compound, space group, method, remark, result
La₂MnO₅, No. 14, r2SCAN+U, -, electron occupation of the 5d subshell per lanthanum atom 1.1; centre of gravity of the occupied La 5d states with respect to the top of the valence band -2.23 eV; electron occupation of the 4f subshell per lanthanum atom 0.2; centre of gravity of the occupied La 4f states with respect to the top of the valence band -1.38 eV; electron occupation of the 3d subshell per manganese atom 4.8; centre of gravity of the occupied Mn 3d states with respect to the top of the valence band -3.78 eV
Mo2Rh5Pt5, C2/m, r2SCAN, -, average QTAIM atomic volume of Mo 12.1 Å^3; average QTAIM atomic volume of Rh 14.0 Å^3; average QTAIM atomic volume of Pt 16.2 Å^3
Y₂Sc₂C, No. 164, r2SCAN, -, electric field gradient (EFG) Vzz at yttrium nuclei -6.26 ×10²¹ V/m²; (Vxx − Vyy)/Vzz at the Y site 0.00; electric field gradient (EFG) Vzz at scandium nuclei 0.60 ×10²¹ V/m²; (Vxx − Vyy)/Vzz at the Sc site 0.00; absolute value of the nuclear quadrupole coupling constant of scandium 3.20 MHz; frequency of the uppermost Sc NQR line 0.687 MHz
SmPdTl, No. 189, r2SCAN, "metallic, and in good metals electrons carry most of the heat", κel at 300 K from the Wiedemann–Franz relation 14 W/m·K; K/μ 2.89; P-wave velocity VP 3.42 km s⁻¹; vt 1.66 km s⁻¹; mean sound speed 1.87 km s⁻¹; Debye temperature θD 196 K; minimum phonon thermal conductivity 0.47 W/m·K
Sc3TaRu4, I4/mmm, r2SCAN, -, imaginary part of the dielectric constant due to interband transitions at 3 eV 17; imaginary part of the dielectric constant due to interband transitions at 5 eV 14
La₂RuSi₃, No. 69, r2SCAN, -, reflectance at 450 nm 45 %; reflectance at 550 nm 46 %; reflectance at 633 nm 47 %; reflectance at 650 nm 47 %
Cr₃Ir₅, No. 38, r2SCAN, -, average Bader charge of Cr 1.00 e; average Bader charge of Ir -0.60 e
BiFe₂CmO₆, No. 26, r2SCAN+U, -, calculated band gap 2.48 eV
InAsO₄, No. 88, r2SCAN+SOC, -, r2SCAN band gap with spin-orbit coupling 2.29 eV
DyIr₂Si₂, No. 129, r2SCAN, -, product of resistivity and electron mean free path along the least favourable axis 42.0 ×10⁻¹⁶ Ω m²
K2TiF5, Pnma, r2SCAN+U, -, "density-of-states mass of conduction electrons 16 m0; effective density of states in the conduction band at 300 K 1.7e+21 cm^-3; gap to the next-higher conduction band in the same spin channel 0.00 eV; energy of the opposite-spin conduction band minimum above the CBM 0.65 eV; effective mass of holes 13 m0; m*_DOS,h 12 m0"
RbNa₂LiH₄, No. 63, r2SCAN, -, "m*h,a 1.2 m0; hole effective mass along the c axis 3.0 m0; b-axis hole mass mh,b 8.2 m0"
SrAg₄Al₉, No. 140, r2SCAN, -, electron occupation of the 4d subshell per silver atom 9.7; band center ε_4d − EF of occupied Ag states -6.30 eV; electron occupation of the 3p subshell per aluminum atom 2.4; band center ε_3p − EF of occupied Al states -4.26 eV
CeNpAsO, P21, r2SCAN+rVV10, -, cell volume per atom 24.0 A^3/atom
TaNb2Ru5B2, P4/mbm, r2SCAN, -, density of states at the Fermi level 0.19 per eV per atom
Ba₁₂Pd₅Cu, No. 12, r2SCAN+rVV10, -, electric field gradient (EFG) Vzz at copper nuclei -0.38 ×10²¹ V/m²; (Vxx − Vyy)/Vzz at the Cu site 0.04; absolute value of the nuclear quadrupole coupling constant of copper 2.00 MHz; frequency of the uppermost Cu NQR line 1.00 MHz
HfMn₂SiC, No. 63, r2SCAN, -, ωp 2.42 eV; Fermi-surface rms average of vF 2.34 ×10⁵ m/s; resistivity–mean free path product (ρλ) 21.9 ×10⁻¹⁶ Ω m²; smallest intraband plasma frequency 1.95 eV; ħω_p (max) 2.78 eV; resistivity scaling figure of merit ρλ for the best axis 18.5 ×10⁻¹⁶ Ω m²
FeCr₂TiO₆, No. 1, r2SCAN+U, -, saturation magnetisation μ_0M_s 0.23 T
TlBrO₄, No. 62, r2SCAN shifted to the HSE06 gap, -, refractive index along the a axis at 589 nm 1.89; nb(589 nm) 1.86; index of refraction for c-polarized light (589 nm) 1.87
La₂GeB₂O₈, No. 60, r2SCAN, -, electron mass parallel to the b-axis 1.1 m0; electron effective mass along c 1.1 m0; electron mass parallel to the a-axis 3.0 m0
LiTlNbF₆, No. 163, HSE06, -, calculated band gap 2.40 eV
Sr2Pt4GaSi3, P-4m2, r2SCAN, -, CIE 1976 lightness 82; a* -3; colour coordinate b* 9; CIELAB chroma C* 10
NiCu, No. 65, r2SCAN, -, average QTAIM atomic volume of Ni 11.1 Å^3; average QTAIM atomic volume of Cu 10.8 Å^3
Ti4Cu3Au, P4mm, r2SCAN, -, imaginary part of the dielectric constant due to interband transitions at 0.5 eV 11; imaginary part of the dielectric constant due to interband transitions at 0.75 eV 17; imaginary part of the dielectric constant due to interband transitions at 1 eV 32; imaginary part of the dielectric constant due to interband transitions at 1.25 eV 30; imaginary part of the dielectric constant due to interband transitions at 1.5 eV 27; imaginary part of the dielectric constant due to interband transitions at 2 eV 34